{"compound": "a bilayer of H-MoSTe (Te-Mo-S from the bottom) on H-MoSTe (S-Mo-Te from the bottom) in AbA BaB stacking", "system": "sites lettered from the bottom, anions in capitals", "method": "rev-vdW-DF2 in Quantum ESPRESSO on VASP's geometries", "remark": "not checked against measurements; a Janus layer's step is sensitive to this code's pseudopotentials", "electrostatic potential step (vacuum above minus below) [mV]": -0.4}
{"compound": "a bilayer of SnSSe (S-Sn-Se from the bottom) on ZrS2 midway between AbC AbC and AbC BcA stacking", "system": "sites lettered from the bottom, anions in capitals, strained to a common lattice", "method": "optB86b-vdW", "remark": "not checked against measurements", "electrostatic potential step (vacuum above minus below) [mV]": 308.8}
{"compound": "PtSSe/GaS (top/bottom) heterobilayer, AbbA BcA, PtSSe layer sequence Se-Pt-S from below", "system": "anion positions in capital letters, lowest plane first, strained to remove the lattice mismatch", "method": "rev-vdW-DF2", "remark": "not checked against measurements", "electrostatic potential step (vacuum above minus below) [mV]": -867.4, "interlayer shear mode of rigid layers [cm-1]": 15.0, "interlayer breathing mode of rigid layers [cm-1]": 26.8}
{"compound": "bilayer of BiTeBr (Te-Bi-Br from the bottom) in AbC AbC stacking", "system": "stacking listed bottom to top, anions in uppercase", "method": "optB86b-vdW", "remark": "not checked against measurements", "electrostatic potential step (vacuum above minus below) [mV]": -1563.6, "interlayer shear mode of rigid layers [cm-1]": 13.2, "interlayer breathing mode of rigid layers [cm-1]": 21.7}
{"compound": "bilayer of GaSe-type Ga2SSe (S-Ga-Ga-Se from the bottom) on ZrS2 in AbC CaaC stacking", "system": "anion positions in capital letters, lowest plane first, strained to remove the lattice mismatch", "method": "HSE06-D3(BJ) on r2SCAN+rVV10 geometries", "remark": "not checked against measurements", "electrostatic potential step (vacuum above minus below) [mV]": 298.5}
{"compound": "parallel bilayer of GaSe-type InS on ZrSe2 midway between AbC AbbA and AbC BccB stacking", "system": "anion positions in capital letters, lowest plane first, strained to remove the lattice mismatch", "method": "HSE06-D3(BJ) on r2SCAN+rVV10 geometries", "remark": "not checked against measurements", "electrostatic potential step (vacuum above minus below) [mV]": -6.1}
{"compound": "SWSe/SeWS bilayer of Janus WSSe in the AbA BcB configuration", "system": "strain: -4% biaxial, stacking order: bottom → top, anions: uppercase", "method": "rev-vdW-DF2", "remark": "not checked against measurements", "electrostatic potential step (vacuum above minus below) [mV]": -22.7, "interlayer shear mode of rigid layers [cm-1]": 14.4, "interlayer breathing mode of rigid layers [cm-1]": 26.6, "splitting of the top two valence bands at K [meV]": 32, "mean electrostatic potential at the upper layer's atoms minus the lower's [mV]": -19.8}
{"compound": "5-layer stack of InSe in AbbA BccB AbbA BccB CaaC stacking", "system": "stacking listed bottom to top, anions in uppercase", "method": "HSE06-D3(BJ) on r2SCAN+rVV10 geometries", "remark": "not checked against measurements", "electrostatic potential step (vacuum above minus below) [mV]": 1.3, "out-of-plane 2D polarization (positive upward) [pC/m]": 0.012}
{"compound": "antiparallel bilayer of H-WTe2 on HfS2 in AbC CbC stacking", "system": "anion positions in capital letters, lowest plane first, strained to remove the lattice mismatch", "method": "optB86b-vdW", "remark": "not checked against measurements; rough, as the gap is nearly or fully closed", "electrostatic potential step (vacuum above minus below) [mV]": 473.3}
{"compound": "bilayer of GaSe-type Ga2SSe (Se-Ga-Ga-S from the bottom) on GaS in AbbA AbbA stacking", "system": "anion positions in capital letters, lowest plane first, strained to remove the lattice mismatch", "method": "HSE06-D3(BJ) on r2SCAN+rVV10 geometries", "remark": "not checked against measurements", "electrostatic potential step (vacuum above minus below) [mV]": -233.1}
{"compound": "HfSSe (S-Hf-Se from the bottom) on HfSe2 bilayer with the top layer displaced halfway from the AbC AbC toward the AbC BcA stacking", "system": "anion positions in capital letters, lowest plane first, strained to remove the lattice mismatch", "method": "HSE06-D3(BJ) on r2SCAN+rVV10 geometries", "remark": "not checked against measurements", "electrostatic potential step (vacuum above minus below) [mV]": -54.2}
{"compound": "bilayer of α-In2Se3-type Al2Te3 (fourfold side down) in AbBcA CaAbC stacking", "system": "stacking listed bottom to top, anions in uppercase", "method": "optB86b-vdW", "remark": "not checked against measurements; rough, as the gap is nearly or fully closed", "electrostatic potential step (vacuum above minus below) [mV]": -2097.1, "interlayer shear mode of rigid layers [cm-1]": 11.3, "interlayer breathing mode of rigid layers [cm-1]": 21.4}
{"compound": "antiparallel ZnBr2/SnS2 heterobilayer (CdI2-type ZnBr2 on top) in AbC BaC stacking", "system": "anion positions in capital letters, lowest plane first, strained to remove the lattice mismatch", "method": "rev-vdW-DF2", "remark": "not checked against measurements", "electrostatic potential step (vacuum above minus below) [mV]": 116.2, "interlayer shear mode of rigid layers [cm-1]": 15.6, "interlayer breathing mode of rigid layers [cm-1]": 30.3}
{"compound": "bilayer of GaSe-type GaInS2 (S-In-Ga-S from the bottom) on HfSe2 in AbC BccB stacking", "system": "anion positions in capital letters, lowest plane first, strained to remove the lattice mismatch", "method": "rev-vdW-DF2", "remark": "not checked against measurements", "electrostatic potential step (vacuum above minus below) [mV]": 273.2, "interlayer shear mode of rigid layers [cm-1]": 11.3, "interlayer breathing mode of rigid layers [cm-1]": 28.1}
{"compound": "bilayer H-WTe2 at 0° twist with the stacking sequence AbA BcB", "system": "stacking listed bottom to top, anions in uppercase", "method": "optB86b-vdW", "remark": "not checked against measurements", "electrostatic potential step (vacuum above minus below) [mV]": -54.4, "interlayer shear mode of rigid layers [cm-1]": 14.0, "interlayer breathing mode of rigid layers [cm-1]": 21.8, "splitting of the top two valence bands at K [meV]": 68, "mean electrostatic potential at the upper layer's atoms minus the lower's [mV]": -51.8}
{"compound": "bilayer of GaSe-type Ga2SeTe (Te-Ga-Ga-Se from the bottom) on SnSe2 in AbC AccA stacking", "system": "anion positions in capital letters, lowest plane first, strained to remove the lattice mismatch", "method": "HSE06-D3(BJ) on r2SCAN+rVV10 geometries", "remark": "not checked against measurements", "electrostatic potential step (vacuum above minus below) [mV]": -186.2}
{"compound": "an antiparallel bilayer of CdCl2 on SnSe2 in AbC AcB stacking", "system": "sites lettered from the bottom, anions in capitals, strained to a common lattice", "method": "HSE06-D3(BJ) on r2SCAN+rVV10 geometries", "remark": "not checked against measurements", "electrostatic potential step (vacuum above minus below) [mV]": 60.1}